Task: estimate the binary-encounter-Bethe (BEB) theory on G0W0 levels//ωB97X-D3(BJ) result for gaseous Zn(NMe2)2 (name: bis(dimethylamido)zinc) (remark: not checked against measurements).
Answer: total electron-impact ionization cross section at 8 eV 0.0224 Å², total electron-impact ionization cross section at 10 eV 0.739 Å², total electron-impact ionization cross section at 12 eV 1.52 Å², total electron-impact ionization cross section at 15 eV 3.31 Å², total electron-impact ionization cross section at 20 eV 7.47 Å² and total electron-impact ionization cross section at 30 eV 13.6 Å²

Q: What does binary-encounter-Bethe (BEB) theory on G0W0 levels//ωB97X-D3(BJ) give for gaseous Cr(PF3) (name: (trifluorophosphine)chromium) (remark: not checked against measurements)?
A: The total electron-impact ionization cross section at 8 eV is 0.571 Å², the total electron-impact ionization cross section at 10 eV is 1.50 Å², the total electron-impact ionization cross section at 12 eV is 2.29 Å², the total electron-impact ionization cross section at 15 eV is 3.32 Å², the total electron-impact ionization cross section at 20 eV is 4.89 Å² and the total electron-impact ionization cross section at 30 eV is 7.66 Å².

Q: What does binary-encounter-Bethe (BEB) theory on G0W0 levels//ωB97X-D3(BJ) give for gaseous Sn(dmamp)2 (name: bis(1-dimethylamino-2-methyl-2-propoxo)tin) (remark: not checked against measurements)?
A: The total electron-impact ionization cross section at 8 eV is 0.174 Å², the total electron-impact ionization cross section at 10 eV is 1.17 Å², the total electron-impact ionization cross section at 12 eV is 2.99 Å², the total electron-impact ionization cross section at 15 eV is 7.85 Å², the total electron-impact ionization cross section at 20 eV is 18.6 Å² and the total electron-impact ionization cross section at 30 eV is 34.0 Å².

Task: estimate the binary-encounter-Bethe (BEB) theory on G0W0 levels//ωB97X-D3(BJ) result for gaseous Cu(acac)(SMe2) (name: (acetylacetonato)(dimethyl sulfide)copper) (remark: not checked against measurements).
Answer: total electron-impact ionization cross section at 8 eV 0.0812 Å², total electron-impact ionization cross section at 10 eV 0.845 Å², total electron-impact ionization cross section at 12 eV 1.97 Å², total electron-impact ionization cross section at 15 eV 4.51 Å², total electron-impact ionization cross section at 20 eV 10.6 Å² and total electron-impact ionization cross section at 30 eV 19.8 Å²

Task: estimate the binary-encounter-Bethe (BEB) theory on G0W0 levels//ωB97X-D3(BJ) result for gaseous SiMe2(OMe) (name: methoxodimethylsilicon) (remark: not checked against measurements).
Answer: total electron-impact ionization cross section at 8 eV 0.0704 Å², total electron-impact ionization cross section at 10 eV 0.382 Å², total electron-impact ionization cross section at 12 eV 0.827 Å², total electron-impact ionization cross section at 15 eV 2.15 Å², total electron-impact ionization cross section at 20 eV 5.48 Å² and total electron-impact ionization cross section at 30 eV 10.2 Å²

Task: estimate the binary-encounter-Bethe (BEB) theory on G0W0 levels//ωB97X-D3(BJ) result for gaseous Al(tBu) (name: (tert-butyl)aluminium) (remark: not checked against measurements).
Answer: total electron-impact ionization cross section at 8 eV 0.201 Å², total electron-impact ionization cross section at 10 eV 0.927 Å², total electron-impact ionization cross section at 12 eV 1.76 Å², total electron-impact ionization cross section at 15 eV 3.73 Å², total electron-impact ionization cross section at 20 eV 7.51 Å² and total electron-impact ionization cross section at 30 eV 12.4 Å²

Q: What does binary-encounter-Bethe (BEB) theory on G0W0 levels//ωB97X-D3(BJ) give for gaseous Mo(C2H4) (name: (ethylene)molybdenum) (remark: not checked against measurements)?
A: The total electron-impact ionization cross section at 8 eV is 0.361 Å², the total electron-impact ionization cross section at 10 eV is 1.71 Å², the total electron-impact ionization cross section at 12 eV is 3.18 Å², the total electron-impact ionization cross section at 15 eV is 5.33 Å², the total electron-impact ionization cross section at 20 eV is 8.37 Å² and the total electron-impact ionization cross section at 30 eV is 11.9 Å².

Q: What does binary-encounter-Bethe (BEB) theory on G0W0 levels//ωB97X-D3(BJ) give for gaseous Y(OMe)2 (name: dimethoxoyttrium) (remark: not checked against measurements)?
A: The total electron-impact ionization cross section at 8 eV is 1.10 Å², the total electron-impact ionization cross section at 10 eV is 1.83 Å², the total electron-impact ionization cross section at 12 eV is 2.98 Å², the total electron-impact ionization cross section at 15 eV is 4.57 Å², the total electron-impact ionization cross section at 20 eV is 7.67 Å² and the total electron-impact ionization cross section at 30 eV is 11.6 Å².

Task: estimate the binary-encounter-Bethe (BEB) theory on G0W0 levels//ωB97X-D3(BJ) result for gaseous Ge(SiH3) (name: (silyl)germanium) (remark: not checked against measurements).
Answer: total electron-impact ionization cross section at 8 eV 0.0703 Å², total electron-impact ionization cross section at 10 eV 0.789 Å², total electron-impact ionization cross section at 12 eV 1.71 Å², total electron-impact ionization cross section at 15 eV 3.35 Å², total electron-impact ionization cross section at 20 eV 5.81 Å² and total electron-impact ionization cross section at 30 eV 8.51 Å²

Q: What does binary-encounter-Bethe (BEB) theory on G0W0 levels//ωB97X-D3(BJ) give for gaseous AlH(PH3) (name: hydrido(phosphine)aluminium) (remark: not checked against measurements)?
A: The total electron-impact ionization cross section at 8 eV is 0.277 Å², the total electron-impact ionization cross section at 10 eV is 1.29 Å², the total electron-impact ionization cross section at 12 eV is 2.46 Å², the total electron-impact ionization cross section at 15 eV is 4.05 Å², the total electron-impact ionization cross section at 20 eV is 6.59 Å² and the total electron-impact ionization cross section at 30 eV is 9.22 Å².

Task: estimate the binary-encounter-Bethe (BEB) theory on Hartree-Fock orbitals with an ωB97M-V threshold result for gaseous Ti(NEt2)4 (name: tetrakis(diethylamido)titanium) (remark: not checked against measurements).
Answer: total electron-impact ionization cross section at 8 eV 0.379 Å², total electron-impact ionization cross section at 10 eV 1.45 Å², total electron-impact ionization cross section at 12 eV 2.85 Å², total electron-impact ionization cross section at 15 eV 7.02 Å², total electron-impact ionization cross section at 20 eV 18.7 Å² and total electron-impact ionization cross section at 30 eV 36.5 Å²

Task: estimate the binary-encounter-Bethe (BEB) theory on Hartree-Fock orbitals with an ωB97M-V threshold result for gaseous Mg(iPr)2 (name: diisopropylmagnesium) (remark: not checked against measurements).
Answer: total electron-impact ionization cross section at 8 eV 0.107 Å², total electron-impact ionization cross section at 10 eV 0.731 Å², total electron-impact ionization cross section at 12 eV 1.57 Å², total electron-impact ionization cross section at 15 eV 3.64 Å², total electron-impact ionization cross section at 20 eV 8.25 Å² and total electron-impact ionization cross section at 30 eV 14.6 Å²

Q: What does binary-encounter-Bethe (BEB) theory on Hartree-Fock orbitals with an ωB97M-V threshold give for gaseous AsMe2(SiMe3) (name: dimethyl(trimethylsilyl)arsine) (remark: not checked against measurements)?
A: The total electron-impact ionization cross section at 8 eV is 0.00112 Å², the total electron-impact ionization cross section at 10 eV is 0.655 Å², the total electron-impact ionization cross section at 12 eV is 1.55 Å², the total electron-impact ionization cross section at 15 eV is 3.62 Å², the total electron-impact ionization cross section at 20 eV is 8.81 Å² and the total electron-impact ionization cross section at 30 eV is 16.0 Å².

Task: estimate the binary-encounter-Bethe (BEB) theory on Hartree-Fock orbitals with an ωB97M-V threshold result for gaseous Mo(MeCp)(CO)2 (name: dicarbonyl(methylcyclopentadienyl)molybdenum) (remark: not checked against measurements; its ionization threshold is unsure).
Answer: total electron-impact ionization cross section at 8 eV 0.157 Å²

Task: estimate the binary-encounter-Bethe (BEB) theory on G0W0 levels//ωB97X-D3(BJ) result for gaseous Al(NH2)2 (name: diamidoaluminium) (remark: not checked against measurements).
Answer: total electron-impact ionization cross section at 8 eV 0.00410 Å², total electron-impact ionization cross section at 10 eV 0.415 Å², total electron-impact ionization cross section at 12 eV 1.20 Å², total electron-impact ionization cross section at 15 eV 2.34 Å², total electron-impact ionization cross section at 20 eV 4.36 Å² and total electron-impact ionization cross section at 30 eV 6.96 Å²

Q: What does binary-encounter-Bethe (BEB) theory on G0W0 levels//ωB97X-D3(BJ) give for gaseous RuH(CO)4 (name: tetracarbonylhydridoruthenium) (remark: not checked against measurements)?
A: The total electron-impact ionization cross section at 8 eV is 0.0322 Å², the total electron-impact ionization cross section at 10 eV is 0.243 Å², the total electron-impact ionization cross section at 12 eV is 1.02 Å², the total electron-impact ionization cross section at 15 eV is 2.31 Å², the total electron-impact ionization cross section at 20 eV is 5.43 Å² and the total electron-impact ionization cross section at 30 eV is 11.0 Å².

Task: estimate the binary-encounter-Bethe (BEB) theory on G0W0 levels//ωB97X-D3(BJ) result for gaseous ZrCl(OEt) (name: chloro(ethoxo)zirconium) (remark: not checked against measurements; a ground state's spin is unsure).
Answer: total electron-impact ionization cross section at 8 eV 0.399 Å², total electron-impact ionization cross section at 10 eV 1.11 Å², total electron-impact ionization cross section at 12 eV 1.98 Å², total electron-impact ionization cross section at 15 eV 4.19 Å², total electron-impact ionization cross section at 20 eV 7.85 Å² and total electron-impact ionization cross section at 30 eV 12.6 Å²

Q: What does binary-encounter-Bethe (BEB) theory on G0W0 levels//ωB97X-D3(BJ) give for gaseous Ge(NH2)(dmamp) (name: amido(1-dimethylamino-2-methyl-2-propoxo)germanium) (remark: not checked against measurements)?
A: The total electron-impact ionization cross section at 8 eV is 0.0568 Å², the total electron-impact ionization cross section at 10 eV is 0.687 Å², the total electron-impact ionization cross section at 12 eV is 1.90 Å², the total electron-impact ionization cross section at 15 eV is 4.61 Å², the total electron-impact ionization cross section at 20 eV is 10.7 Å² and the total electron-impact ionization cross section at 30 eV is 19.6 Å².

Task: estimate the binary-encounter-Bethe (BEB) theory on Hartree-Fock orbitals with an ωB97M-V threshold result for gaseous Cr(CO)4(NCMe) (name: (acetonitrile)tetracarbonylchromium) (remark: not checked against measurements; its ionization threshold is unsure).
Answer: total electron-impact ionization cross section at 8 eV 0.322 Å², total electron-impact ionization cross section at 10 eV 1.09 Å², total electron-impact ionization cross section at 12 eV 1.79 Å², total electron-impact ionization cross section at 15 eV 2.69 Å², total electron-impact ionization cross section at 20 eV 5.74 Å² and total electron-impact ionization cross section at 30 eV 12.1 Å²

Task: estimate the binary-encounter-Bethe (BEB) theory on Hartree-Fock orbitals with an ωB97M-V threshold result for gaseous YH(tBu)2 (name: bis(tert-butyl)hydridoyttrium) (remark: not checked against measurements).
Answer: total electron-impact ionization cross section at 8 eV 0.184 Å², total electron-impact ionization cross section at 10 eV 1.21 Å², total electron-impact ionization cross section at 12 eV 2.55 Å², total electron-impact ionization cross section at 15 eV 5.04 Å², total electron-impact ionization cross section at 20 eV 10.9 Å² and total electron-impact ionization cross section at 30 eV 19.1 Å²

Q: What does binary-encounter-Bethe (BEB) theory on Hartree-Fock orbitals with an ωB97M-V threshold give for gaseous NbO(OH) (name: hydroxooxoniobium) (remark: not checked against measurements)?
A: The total electron-impact ionization cross section at 8 eV is 0.0551 Å², the total electron-impact ionization cross section at 10 eV is 0.522 Å², the total electron-impact ionization cross section at 12 eV is 0.956 Å² and the total electron-impact ionization cross section at 15 eV is 1.78 Å².

Q: What does binary-encounter-Bethe (BEB) theory on G0W0 levels//ωB97X-D3(BJ) give for gaseous Ir(hfac) (name: (hexafluoroacetylacetonato)iridium) (remark: not checked against measurements)?
A: The total electron-impact ionization cross section at 8 eV is 0.0285 Å², the total electron-impact ionization cross section at 10 eV is 0.998 Å², the total electron-impact ionization cross section at 12 eV is 2.25 Å², the total electron-impact ionization cross section at 15 eV is 4.12 Å², the total electron-impact ionization cross section at 20 eV is 8.09 Å² and the total electron-impact ionization cross section at 30 eV is 15.4 Å².

Task: estimate the binary-encounter-Bethe (BEB) theory on Hartree-Fock orbitals with an ωB97M-V threshold result for gaseous SrO (name: strontium monoxide) (remark: not checked against measurements).
Answer: total electron-impact ionization cross section at 8 eV 0.959 Å²

Q: What does binary-encounter-Bethe (BEB) theory on Hartree-Fock orbitals with an ωB97M-V threshold give for gaseous Cu(nacnac)(C2H4) (name: (N,N'-dimethyl-2,4-pentanediiminato)(ethylene)copper) (remark: not checked against measurements)?
A: The total electron-impact ionization cross section at 8 eV is 0.461 Å², the total electron-impact ionization cross section at 10 eV is 1.14 Å², the total electron-impact ionization cross section at 12 eV is 2.05 Å², the total electron-impact ionization cross section at 15 eV is 3.99 Å², the total electron-impact ionization cross section at 20 eV is 9.08 Å² and the total electron-impact ionization cross section at 30 eV is 17.4 Å².

Q: What does binary-encounter-Bethe (BEB) theory on G0W0 levels//ωB97X-D3(BJ) give for gaseous SnCp (name: (cyclopentadienyl)tin) (remark: not checked against measurements)?
A: The total electron-impact ionization cross section at 8 eV is 0.808 Å², the total electron-impact ionization cross section at 10 eV is 1.95 Å², the total electron-impact ionization cross section at 12 eV is 3.37 Å², the total electron-impact ionization cross section at 15 eV is 5.69 Å², the total electron-impact ionization cross section at 20 eV is 9.46 Å² and the total electron-impact ionization cross section at 30 eV is 14.3 Å².

Task: estimate the binary-encounter-Bethe (BEB) theory on G0W0 levels//ωB97X-D3(BJ) result for gaseous Ru(dmpd) (name: (2,4-dimethylpentadienyl)ruthenium) (remark: not checked against measurements).
Answer: total electron-impact ionization cross section at 8 eV 0.783 Å², total electron-impact ionization cross section at 10 eV 2.38 Å², total electron-impact ionization cross section at 12 eV 4.26 Å², total electron-impact ionization cross section at 15 eV 7.62 Å², total electron-impact ionization cross section at 20 eV 13.6 Å² and total electron-impact ionization cross section at 30 eV 21.6 Å²

Task: estimate the binary-encounter-Bethe (BEB) theory on G0W0 levels//ωB97X-D3(BJ) result for gaseous InMe(vinyl) (name: methyl(vinyl)indium) (remark: not checked against measurements).
Answer: total electron-impact ionization cross section at 8 eV 0.159 Å², total electron-impact ionization cross section at 10 eV 0.616 Å², total electron-impact ionization cross section at 12 eV 1.50 Å², total electron-impact ionization cross section at 15 eV 3.12 Å², total electron-impact ionization cross section at 20 eV 6.02 Å² and total electron-impact ionization cross section at 30 eV 9.97 Å²

Task: estimate the binary-encounter-Bethe (BEB) theory on Hartree-Fock orbitals with an ωB97M-V threshold result for gaseous Y(NMe2)3 (name: tris(dimethylamido)yttrium) (remark: not checked against measurements).
Answer: total electron-impact ionization cross section at 8 eV 0.130 Å², total electron-impact ionization cross section at 10 eV 1.00 Å², total electron-impact ionization cross section at 12 eV 2.21 Å², total electron-impact ionization cross section at 15 eV 4.72 Å², total electron-impact ionization cross section at 20 eV 10.5 Å² and total electron-impact ionization cross section at 30 eV 19.2 Å²

Q: What does binary-encounter-Bethe (BEB) theory on G0W0 levels//ωB97X-D3(BJ) give for gaseous AlMe(hfac) (name: (hexafluoroacetylacetonato)(methyl)aluminium) (remark: not checked against measurements)?
A: The total electron-impact ionization cross section at 8 eV is 0.0346 Å², the total electron-impact ionization cross section at 10 eV is 0.220 Å², the total electron-impact ionization cross section at 12 eV is 0.520 Å², the total electron-impact ionization cross section at 15 eV is 1.49 Å², the total electron-impact ionization cross section at 20 eV is 5.24 Å² and the total electron-impact ionization cross section at 30 eV is 12.6 Å².

Q: What does binary-encounter-Bethe (BEB) theory on G0W0 levels//ωB97X-D3(BJ) give for gaseous LuI2 (name: lutetium diiodide) (remark: not checked against measurements)?
A: The total electron-impact ionization cross section at 8 eV is 0.109 Å², the total electron-impact ionization cross section at 10 eV is 0.420 Å², the total electron-impact ionization cross section at 12 eV is 2.54 Å², the total electron-impact ionization cross section at 15 eV is 5.74 Å², the total electron-impact ionization cross section at 20 eV is 9.52 Å² and the total electron-impact ionization cross section at 30 eV is 13.7 Å².

Task: estimate the binary-encounter-Bethe (BEB) theory on G0W0 levels//ωB97X-D3(BJ) result for gaseous Nb(NMe2)5 (name: pentakis(dimethylamido)niobium) (remark: not checked against measurements).
Answer: total electron-impact ionization cross section at 8 eV 0.339 Å², total electron-impact ionization cross section at 10 eV 2.14 Å², total electron-impact ionization cross section at 12 eV 4.42 Å², total electron-impact ionization cross section at 15 eV 9.67 Å², total electron-impact ionization cross section at 20 eV 21.0 Å² and total electron-impact ionization cross section at 30 eV 36.9 Å²

Task: estimate the binary-encounter-Bethe (BEB) theory on Hartree-Fock orbitals with an ωB97M-V threshold result for gaseous Ru(CO)4(py) (name: tetracarbonyl(pyridine)ruthenium) (remark: not checked against measurements).
Answer: total electron-impact ionization cross section at 8 eV 0.129 Å², total electron-impact ionization cross section at 10 eV 0.761 Å², total electron-impact ionization cross section at 12 eV 1.77 Å², total electron-impact ionization cross section at 15 eV 3.67 Å², total electron-impact ionization cross section at 20 eV 7.85 Å² and total electron-impact ionization cross section at 30 eV 16.1 Å²